First-principles data

Calculations on a W atom (in F4HO2W; bonded to 4 F and O, and to O of the surface) of the adsorbed product of the step O-WF5* + H2O2 → O-WF4(OOH)* + HF (earlier: WF6 binds at O-H and loses F as HF) on silanol-terminated SiO2 (α-cristobalite, (101) face) with 4.9 single ≡Si–OH sites per nm² (surface coverage 0.61 nm⁻²) with r²SCAN ΔSCF on r²SCAN+rVV10 geometries (remark: not checked against measurements; the product may have lower forms; less sure for a transition metal in a compound) yield an initial-state part of the W 4f7/2 shift (relative to W bonded to 6 F in gaseous WF6) of -1.51 eV.